First-principles data

| Formula | System | Method | Remark | Nuclear quadrupole coupling constant C_Q of ¹⁷O [MHz] |
|---|---|---|---|---|
| amorphous oxide of Ga and Zn in the atomic ratio 1:2 | O atom (bonded to 1 Ga and 3 Zn at 1.84 to 2.09 Å) (the higher in coupling of 2 such), pristine, quenched model 5 | HSE06 on r2SCAN geometries | such values missed their lab check; a learned potential made the glass | -2.80 |